Relaxed structures from a DFT study of As on Si's site at the 90° Shockley partial in Si (Fd-3m)

They can include metastable forms and reference structures, such as a clean host or a free molecule. Learned potentials proposed many of the starting structures, and made any amorphous part.

The defect in the dipole's cell (AsSi575, charge +1), relaxed in r2SCAN:
576
Lattice="18.8433 -18.9121 -0.0004 21.0148 18.9121 -0.0003 0 0 15.3992" pbc="T T T"
Si 23.081 -12.992 0.045
Si 18.672 -12.201 0.042
Si 25.255 -12.161 0.035
Si 11.93 -9.845 0.035
Si 14.169 -9.046 0.001
Si 9.705 -5.786 0.049
Si 30.72 5.802 0.049
Si 26.256 9.059 0.001
Si 28.494 9.86 0.035
Si 15.174 12.166 0.034
Si 21.754 12.212 0.042
Si 17.345 13.002 0.045
Si 21.006 -16.151 0.106
Si 16.558 -15.346 0.096
Si 16.456 -12.986 0.051
Si 7.475 -6.653 0.054
Si 9.695 -3.37 0.069
Si 31.793 -2.88 0.134
Si 5.066 -2.748 0.112
Si 35.361 2.762 0.111
Si 8.647 2.896 0.128
Si 30.734 3.386 0.07
Si 4.34 3.567 0.104
Si 32.951 6.668 0.054
Si 23.969 12.999 0.051
Si 17.244 15.354 0.103
Si 23.87 15.359 0.097
Si 19.42 16.164 0.106
Si 37.947 -0.391 0.199
Si 2.481 0.403 0.199
Si 4.738 -0.392 0.265
Si 35.691 0.407 0.264
Si 31.353 -0.602 0.535
Si 9.089 0.618 0.534
Si 29.081 -0.558 1.417
Si 11.36 0.628 1.422
Si 15.743 -0.394 1.686
Si 22.41 -0.382 1.747
Si 18.006 0.397 1.748
Si 24.671 0.413 1.687
Si 26.372 -5.949 1.838
Si 26.374 -3.611 1.797
Si 13.148 -3.472 1.822
Si 19.898 -3.54 1.822
As 28.644 -2.902 1.79
Si 15.449 -2.739 1.815
Si 22.134 -2.731 1.811
Si 18.285 2.746 1.811
Si 24.972 2.757 1.816
Si 11.776 2.91 1.782
Si 27.272 3.487 1.822
Si 13.99 3.596 1.799
Si 20.521 3.553 1.822
Si 14.054 5.934 1.839
Si 15.294 -9.835 1.931
Si 21.945 -9.844 1.916
Si 28.52 -9.802 1.861
Si 17.526 -9.053 1.917
Si 24.142 -9.041 1.904
Si 30.748 -6.795 1.855
Si 17.558 -6.69 1.874
Si 24.155 -6.696 1.862
Si 13.085 -5.852 1.879
Si 19.791 -5.899 1.864
Si 20.63 5.911 1.863
Si 27.34 5.868 1.879
Si 16.259 6.703 1.862
Si 22.863 6.703 1.874
Si 9.685 6.794 1.857
Si 16.283 9.047 1.905
Si 22.898 9.065 1.917
Si 11.904 9.8 1.861
Si 25.13 9.849 1.93
Si 18.478 9.854 1.916
Si 17.695 -16.14 2.03
Si 19.893 -15.348 2.023
Si 13.093 -13.011 1.985
Si 19.786 -12.992 1.973
Si 15.32 -12.206 1.97
Si 21.984 -12.199 1.963
Si 10.815 -9.022 1.961
Si 10.827 -6.618 1.962
Si 32.924 -5.987 1.966
Si 6.318 -5.885 1.985
Si 32.869 -3.656 2.041
Si 6.244 -3.513 2.024
Si 34.994 -2.754 2.039
Si 8.465 -2.648 2.031
Si 31.964 2.668 2.031
Si 5.437 2.768 2.039
Si 34.186 3.53 2.023
Si 7.566 3.659 2.041
Si 7.506 5.99 1.967
Si 29.597 6.633 1.962
Si 29.61 9.038 1.961
Si 18.443 12.208 1.964
Si 25.106 12.219 1.97
Si 20.64 13.004 1.973
Si 20.534 15.36 2.023
Si 22.731 16.153 2.03
Si 1.41 -0.399 2.118
Si 39.017 0.412 2.117
Si 34.627 -0.408 2.213
Si 5.804 0.421 2.213
Si 8.085 -0.311 2.393
Si 32.348 0.333 2.397
Si 12.374 -0.304 3.417
Si 28.04 0.317 3.432
Si 25.747 -0.389 3.585
Si 14.668 0.407 3.587
Si 16.551 -3.537 3.747
Si 23.2 -3.532 3.736
Si 18.813 -2.748 3.743
Si 25.424 -2.73 3.729
Si 12.024 -2.645 3.74
Si 19.081 -0.397 3.679
Si 21.336 0.412 3.68
Si 28.403 2.663 3.735
Si 14.998 2.75 3.715
Si 21.608 2.763 3.743
Si 17.22 3.54 3.739
Si 23.869 3.552 3.747
Si 10.773 3.756 3.733
Si 18.637 -9.841 3.847
Si 25.222 -9.828 3.835
Si 27.42 -9.059 3.789
Si 20.852 -9.049 3.836
Si 14.197 -6.665 3.808
Si 20.881 -6.69 3.793
Si 27.418 -6.738 3.776
Si 29.639 -6.077 3.762
Si 16.452 -5.9 3.794
Si 23.097 -5.888 3.784
Si 29.681 -3.775 3.795
Si 17.324 5.897 3.782
Si 23.971 5.914 3.794
Si 10.779 6.061 3.771
Si 12.998 6.738 3.769
Si 19.538 6.701 3.793
Si 26.225 6.678 3.808
Si 13.004 9.058 3.79
Si 19.572 9.059 3.836
Si 15.2 9.832 3.835
Si 21.786 9.852 3.848
Si 16.558 -15.346 3.947
Si 16.456 -12.986 3.901
Si 23.081 -12.993 3.895
Si 18.672 -12.2 3.892
Si 25.254 -12.162 3.885
Si 11.93 -9.845 3.885
Si 14.169 -9.046 3.851
Si 7.475 -6.653 3.904
Si 9.705 -5.786 3.899
Si 9.695 -3.37 3.919
Si 30.733 3.386 3.919
Si 30.72 5.802 3.899
Si 32.951 6.668 3.904
Si 26.256 9.059 3.851
Si 28.494 9.86 3.885
Si 15.174 12.166 3.887
Si 21.754 12.212 3.892
Si 17.345 13.002 3.895
Si 23.969 12.999 3.901
Si 23.87 15.359 3.947
Si 21.006 -16.152 3.956
Si 31.792 -2.869 3.97
Si 5.066 -2.748 3.962
Si 37.947 -0.391 4.049
Si 2.48 0.403 4.049
Si 35.361 2.762 3.962
Si 8.647 2.896 3.978
Si 4.34 3.567 3.954
Si 17.244 15.354 3.955
Si 19.42 16.164 3.956
Si 4.738 -0.392 4.114
Si 35.69 0.407 4.116
Si 31.338 -0.595 4.385
Si 9.089 0.618 4.384
Si 29.07 -0.611 5.278
Si 11.36 0.628 5.272
Si 15.744 -0.394 5.537
Si 24.675 0.409 5.54
Si 28.633 -2.886 5.647
Si 22.414 -0.384 5.597
Si 18.006 0.397 5.598
Si 11.776 2.91 5.632
Si 13.991 3.596 5.649
Si 28.519 -9.801 5.713
Si 30.741 -6.787 5.711
Si 17.558 -6.69 5.723
Si 24.159 -6.697 5.714
Si 13.085 -5.852 5.729
Si 19.792 -5.899 5.714
Si 26.365 -5.929 5.695
Si 26.426 -3.592 5.656
Si 13.149 -3.472 5.672
Si 19.901 -3.54 5.67
Si 15.449 -2.739 5.665
Si 22.139 -2.733 5.661
Si 18.285 2.746 5.661
Si 24.974 2.754 5.664
Si 27.275 3.483 5.672
Si 20.521 3.552 5.672
Si 14.054 5.935 5.689
Si 20.631 5.911 5.714
Si 27.34 5.865 5.727
Si 16.259 6.703 5.712
Si 22.863 6.702 5.724
Si 9.685 6.795 5.707
Si 11.902 9.807 5.71
Si 13.092 -13.012 5.835
Si 19.785 -12.993 5.823
Si 15.32 -12.206 5.82
Si 21.983 -12.199 5.813
Si 15.294 -9.836 5.78
Si 21.944 -9.845 5.766
Si 17.526 -9.053 5.767
Si 10.815 -9.022 5.811
Si 24.14 -9.041 5.755
Si 10.827 -6.618 5.812
Si 32.918 -5.981 5.813
Si 6.318 -5.885 5.835
Si 7.506 5.99 5.817
Si 29.597 6.632 5.812
Si 16.283 9.047 5.755
Si 29.61 9.037 5.811
Si 22.898 9.065 5.767
Si 25.13 9.849 5.781
Si 18.478 9.854 5.766
Si 18.442 12.208 5.814
Si 25.106 12.219 5.82
Si 20.64 13.004 5.823
Si 17.695 -16.141 5.88
Si 19.892 -15.348 5.873
Si 32.857 -3.65 5.892
Si 6.244 -3.513 5.874
Si 34.987 -2.755 5.887
Si 8.465 -2.648 5.881
Si 31.962 2.664 5.881
Si 5.437 2.768 5.889
Si 34.183 3.528 5.873
Si 7.566 3.659 5.891
Si 20.534 15.36 5.873
Si 22.731 16.153 5.88
Si 1.41 -0.399 5.968
Si 39.017 0.412 5.967
Si 34.623 -0.409 6.064
Si 5.804 0.421 6.063
Si 8.085 -0.311 6.243
Si 32.345 0.328 6.247
Si 12.374 -0.304 7.267
Si 28.046 0.32 7.271
Si 25.753 -0.394 7.437
Si 14.668 0.407 7.437
Si 19.083 -0.398 7.529
Si 21.338 0.411 7.529
Si 27.42 -9.053 7.639
Si 20.882 -6.69 7.643
Si 27.424 -6.734 7.621
Si 29.641 -6.054 7.621
Si 16.452 -5.9 7.643
Si 23.096 -5.886 7.633
Si 29.654 -3.75 7.589
Si 16.553 -3.537 7.596
Si 23.2 -3.53 7.59
Si 18.815 -2.749 7.592
Si 25.42 -2.736 7.569
Si 12.025 -2.645 7.59
Si 28.401 2.66 7.589
Si 14.997 2.751 7.566
Si 21.609 2.762 7.593
Si 17.22 3.54 7.59
Si 23.87 3.55 7.596
Si 10.773 3.757 7.582
Si 17.324 5.897 7.632
Si 23.971 5.913 7.643
Si 10.779 6.062 7.62
Si 12.997 6.741 7.618
Si 19.538 6.7 7.643
Si 13.002 9.061 7.639
Si 23.081 -12.993 7.745
Si 18.671 -12.201 7.741
Si 25.254 -12.161 7.735
Si 11.93 -9.845 7.735
Si 18.637 -9.841 7.697
Si 25.223 -9.827 7.685
Si 14.169 -9.046 7.701
Si 20.852 -9.049 7.686
Si 14.198 -6.665 7.658
Si 9.705 -5.786 7.749
Si 30.72 5.801 7.748
Si 26.226 6.677 7.657
Si 19.571 9.059 7.686
Si 26.256 9.058 7.7
Si 15.198 9.835 7.684
Si 21.786 9.852 7.698
Si 28.494 9.86 7.735
Si 15.17 12.169 7.735
Si 21.754 12.212 7.742
Si 17.342 13.003 7.744
Si 21.006 -16.152 7.806
Si 16.556 -15.346 7.796
Si 16.456 -12.987 7.751
Si 7.475 -6.654 7.754
Si 9.695 -3.37 7.769
Si 31.777 -2.881 7.827
Si 5.066 -2.748 7.812
Si 35.36 2.761 7.811
Si 8.647 2.896 7.828
Si 30.73 3.385 7.769
Si 4.339 3.567 7.803
Si 32.951 6.668 7.754
Si 23.969 12.999 7.751
Si 17.24 15.355 7.803
Si 23.869 15.359 7.797
Si 19.417 16.163 7.805
Si 37.946 -0.392 7.898
Si 2.48 0.403 7.899
Si 4.737 -0.392 7.964
Si 35.689 0.406 7.965
Si 31.335 -0.604 8.233
Si 9.089 0.618 8.234
Si 29.066 -0.616 9.121
Si 11.36 0.628 9.122
Si 15.745 -0.394 9.386
Si 22.414 -0.384 9.447
Si 18.007 0.397 9.448
Si 24.676 0.409 9.386
Si 26.366 -5.925 9.538
Si 26.432 -3.588 9.498
Si 13.149 -3.472 9.522
Si 19.9 -3.54 9.522
Si 28.644 -2.896 9.484
Si 15.451 -2.74 9.515
Si 22.135 -2.733 9.511
Si 18.286 2.745 9.51
Si 24.974 2.753 9.515
Si 11.776 2.91 9.481
Si 27.274 3.486 9.521
Si 13.99 3.598 9.499
Si 20.522 3.552 9.522
Si 14.052 5.937 9.539
Si 15.294 -9.836 9.63
Si 21.945 -9.845 9.616
Si 28.52 -9.8 9.561
Si 17.526 -9.053 9.617
Si 24.141 -9.039 9.604
Si 30.739 -6.788 9.556
Si 17.558 -6.69 9.573
Si 24.162 -6.696 9.561
Si 13.085 -5.852 9.579
Si 19.791 -5.899 9.563
Si 20.631 5.911 9.563
Si 27.34 5.866 9.578
Si 16.258 6.705 9.562
Si 22.864 6.701 9.573
Si 9.685 6.796 9.557
Si 16.281 9.049 9.604
Si 22.898 9.064 9.617
Si 11.902 9.808 9.562
Si 25.13 9.847 9.63
Si 18.477 9.855 9.616
Si 17.695 -16.141 9.729
Si 19.892 -15.349 9.722
Si 13.092 -13.013 9.684
Si 19.785 -12.993 9.672
Si 15.319 -12.206 9.67
Si 21.983 -12.199 9.663
Si 10.815 -9.022 9.66
Si 10.827 -6.618 9.661
Si 32.916 -5.981 9.665
Si 6.318 -5.886 9.684
Si 32.859 -3.65 9.737
Si 6.244 -3.513 9.723
Si 34.987 -2.756 9.738
Si 8.465 -2.648 9.73
Si 31.961 2.664 9.73
Si 5.437 2.768 9.739
Si 34.182 3.528 9.722
Si 7.566 3.659 9.74
Si 7.506 5.99 9.666
Si 29.597 6.632 9.661
Si 29.61 9.037 9.66
Si 18.441 12.209 9.663
Si 25.106 12.218 9.67
Si 20.638 13.004 9.673
Si 20.531 15.36 9.723
Si 22.729 16.152 9.73
Si 1.409 -0.4 9.818
Si 39.016 0.411 9.817
Si 34.622 -0.409 9.913
Si 5.804 0.421 9.913
Si 8.085 -0.311 10.093
Si 32.343 0.327 10.09
Si 12.374 -0.304 11.116
Si 28.046 0.32 11.111
Si 25.754 -0.394 11.284
Si 14.668 0.407 11.286
Si 29.654 -3.75 11.432
Si 16.553 -3.537 11.447
Si 23.201 -3.53 11.438
Si 18.815 -2.749 11.444
Si 25.421 -2.736 11.411
Si 12.025 -2.645 11.439
Si 19.083 -0.398 11.379
Si 21.338 0.411 11.378
Si 28.402 2.659 11.437
Si 14.998 2.75 11.414
Si 21.609 2.762 11.443
Si 17.22 3.54 11.438
Si 23.871 3.55 11.446
Si 10.773 3.757 11.432
Si 18.637 -9.841 11.547
Si 25.223 -9.827 11.533
Si 27.42 -9.053 11.487
Si 20.852 -9.049 11.535
Si 14.198 -6.665 11.508
Si 20.882 -6.69 11.492
Si 27.424 -6.733 11.465
Si 29.641 -6.054 11.468
Si 16.452 -5.9 11.493
Si 23.096 -5.887 11.48
Si 17.324 5.897 11.481
Si 23.972 5.912 11.494
Si 10.779 6.062 11.47
Si 12.997 6.742 11.47
Si 19.538 6.701 11.492
Si 26.227 6.675 11.509
Si 13.001 9.063 11.49
Si 19.571 9.059 11.535
Si 15.198 9.835 11.534
Si 21.786 9.852 11.547
Si 16.556 -15.346 11.646
Si 16.456 -12.987 11.601
Si 23.081 -12.993 11.594
Si 18.671 -12.201 11.591
Si 25.254 -12.161 11.585
Si 11.93 -9.845 11.584
Si 14.169 -9.046 11.551
Si 7.475 -6.654 11.604
Si 9.705 -5.786 11.598
Si 9.695 -3.37 11.619
Si 30.73 3.385 11.617
Si 30.72 5.801 11.598
Si 32.951 6.668 11.603
Si 26.256 9.057 11.551
Si 28.495 9.859 11.584
Si 15.17 12.169 11.584
Si 21.754 12.212 11.591
Si 17.342 13.003 11.595
Si 23.969 12.999 11.6
Si 23.869 15.359 11.646
Si 21.006 -16.152 11.655
Si 31.777 -2.883 11.673
Si 5.066 -2.748 11.661
Si 37.945 -0.392 11.749
Si 2.48 0.403 11.748
Si 35.36 2.761 11.661
Si 8.647 2.896 11.677
Si 4.339 3.567 11.653
Si 17.24 15.355 11.653
Si 19.416 16.163 11.657
Si 4.738 -0.392 11.814
Si 35.688 0.406 11.813
Si 31.338 -0.605 12.078
Si 9.09 0.618 12.083
Si 29.068 -0.611 12.962
Si 11.36 0.628 12.971
Si 15.744 -0.394 13.236
Si 24.675 0.408 13.232
Si 26.428 -3.593 13.341
Si 28.635 -2.887 13.323
Si 22.414 -0.384 13.298
Si 18.006 0.397 13.297
Si 11.776 2.91 13.331
Si 13.99 3.596 13.348
Si 28.519 -9.801 13.409
Si 30.739 -6.782 13.404
Si 17.558 -6.69 13.423
Si 24.159 -6.697 13.409
Si 13.085 -5.852 13.428
Si 19.791 -5.899 13.413
Si 26.365 -5.929 13.383
Si 13.149 -3.472 13.372
Si 19.901 -3.54 13.373
Si 15.449 -2.739 13.365
Si 22.138 -2.733 13.36
Si 18.285 2.746 13.36
Si 24.974 2.753 13.366
Si 27.277 3.48 13.372
Si 20.521 3.552 13.371
Si 14.053 5.934 13.388
Si 20.631 5.911 13.413
Si 27.341 5.863 13.431
Si 16.259 6.703 13.411
Si 22.863 6.702 13.423
Si 9.685 6.795 13.407
Si 11.901 9.81 13.415
Si 13.092 -13.012 13.534
Si 19.785 -12.993 13.522
Si 15.319 -12.206 13.52
Si 21.983 -12.199 13.513
Si 15.294 -9.836 13.48
Si 21.944 -9.845 13.465
Si 17.526 -9.053 13.467
Si 10.815 -9.023 13.51
Si 24.141 -9.04 13.453
Si 10.827 -6.618 13.511
Si 32.918 -5.982 13.516
Si 6.318 -5.885 13.534
Si 7.506 5.991 13.516
Si 29.598 6.632 13.511
Si 16.282 9.047 13.453
Si 29.61 9.037 13.51
Si 22.898 9.065 13.467
Si 25.13 9.848 13.48
Si 18.478 9.854 13.465
Si 18.442 12.208 13.512
Si 25.106 12.219 13.519
Si 20.639 13.004 13.522
Si 17.695 -16.14 13.579
Si 19.892 -15.348 13.572
Si 32.857 -3.651 13.582
Si 6.244 -3.513 13.573
Si 34.987 -2.755 13.59
Si 8.465 -2.648 13.58
Si 31.961 2.665 13.579
Si 5.437 2.768 13.588
Si 34.183 3.528 13.572
Si 7.566 3.659 13.59
Si 20.533 15.36 13.572
Si 22.731 16.153 13.579
Si 1.41 -0.399 13.667
Si 39.017 0.412 13.666
Si 34.624 -0.409 13.764
Si 5.805 0.421 13.763
Si 8.085 -0.311 13.943
Si 32.344 0.328 13.934
Si 28.038 0.316 14.948
Si 12.374 -0.304 14.966
Si 25.746 -0.389 15.138
Si 14.668 0.407 15.136
Si 29.683 -3.758 15.243
Si 25.422 -2.731 15.249
Si 19.081 -0.397 15.228
Si 21.336 0.412 15.227
Si 27.421 -9.058 15.337
Si 20.881 -6.691 15.343
Si 27.419 -6.737 15.309
Si 29.638 -6.065 15.328
Si 16.452 -5.9 15.343
Si 23.096 -5.889 15.329
Si 16.551 -3.537 15.296
Si 23.199 -3.533 15.293
Si 18.813 -2.748 15.292
Si 12.024 -2.645 15.289
Si 28.404 2.66 15.295
Si 14.998 2.75 15.264
Si 21.608 2.763 15.293
Si 17.22 3.54 15.288
Si 23.869 3.552 15.295
Si 10.773 3.756 15.282
Si 17.324 5.897 15.331
Si 23.971 5.914 15.343
Si 10.779 6.061 15.319
Si 12.998 6.738 15.318
Si 19.538 6.701 15.342
Si 13.004 9.058 15.337
Si 18.637 -9.841 15.397
Si 25.223 -9.827 15.383
Si 20.852 -9.049 15.385
Si 14.197 -6.665 15.358
Si 26.225 6.678 15.358
Si 19.572 9.059 15.385
Si 15.2 9.833 15.384
Si 21.786 9.852 15.397
